Computed values

nickel monosilicide (No. 62), Fe diffusing by the vacancy mechanism, replacing nickel, paired with a nickel vacancy, b the shortest and c the longest axis / optB86b-vdW on r2SCAN geometries (remark: the same calculation in r2SCAN missed its lab check; an upper bound) / activation energy of diffusion at a fixed vacancy concentration: 2.61 eV
HfN (Fm-3m), Ta migration by the vacancy mechanism, on Hf's site, paired with a vacancy of Hf / optB86b-vdW on r2SCAN geometries (remark: the same calculation in r2SCAN missed its lab check) / activation energy of diffusion at a fixed vacancy concentration: 4.59 eV
Mo2C (Pbcn), Co migration by the vacancy mechanism, on Mo's site, paired with a vacancy of Mo, axes a < c < b / RPBE on r2SCAN geometries (remark: the same calculation in r2SCAN missed its lab check; a lower path may be missing) / activation energy of diffusion at a fixed vacancy concentration: 2.26 eV
TaSi2 (P6222), Cu migration by the vacancy mechanism, on Si's site, paired with a vacancy of Si / PBEsol on r2SCAN geometries (remark: the same calculation in r2SCAN missed its lab check) / activation energy of diffusion at a fixed vacancy concentration: 1.17 eV
Ti5Si3 (P63/mcm), Sn migration by the vacancy mechanism, on Ti's site, paired with a vacancy of Ti / PBEsol on r2SCAN geometries (remark: the same calculation in r2SCAN missed its lab check; an upper bound) / activation energy of diffusion at a fixed vacancy concentration: 2.25 eV
zirconium(III) nitride (No. 225), Cu diffusing by the vacancy mechanism, substitutional on the N site, paired with V_N / optB86b-vdW on r2SCAN geometries (remark: the same calculation in r2SCAN missed its lab check) / activation energy of diffusion at a fixed vacancy concentration: 3.00 eV
copper dialuminide (No. 140), Na diffusing by the vacancy mechanism, substitutional on the Al site, paired with V_Al / optB86b-vdW on r2SCAN geometries (remark: the same calculation in r2SCAN missed its lab check; an upper bound) / activation energy of diffusion at a fixed vacancy concentration: 0.39 eV
nickel monoaluminide (No. 221), Ge diffusing by the vacancy mechanism, substitutional on the Al site, paired with V_Al / RPBE on r2SCAN geometries (remark: the same calculation in r2SCAN missed its lab check; an upper bound) / activation energy of diffusion at a fixed vacancy concentration: 1.53 eV
TaN (P-6m2), Si migration by the vacancy mechanism, on Ta's site, paired with a vacancy of Ta / RPBE on r2SCAN geometries (remark: the same calculation in r2SCAN missed its lab check; a structure wasn't relaxed in its final electronic state) / activation energy of diffusion at a fixed vacancy concentration: 2.45 eV
titanium(IV) carbide (No. 225), Ru diffusing by the vacancy mechanism, substitutional on the C site, paired with V_C / optB86b-vdW on r2SCAN geometries (remark: the same calculation in r2SCAN missed its lab check) / activation energy of diffusion at a fixed vacancy concentration: 1.90 eV
TiN (Fm-3m), Fe migration by the vacancy mechanism, on Ti's site, paired with a vacancy of Ti / PBEsol on r2SCAN geometries (remark: the same calculation in r2SCAN missed its lab check) / activation energy of diffusion at a fixed vacancy concentration: 3.11 eV
Nb2N (P-31m), Ag migration by the vacancy mechanism, on Nb's site, paired with a vacancy of Nb / PBEsol on r2SCAN geometries (remark: the same calculation in r2SCAN missed its lab check) / activation energy of diffusion at a fixed vacancy concentration: 3.04 eV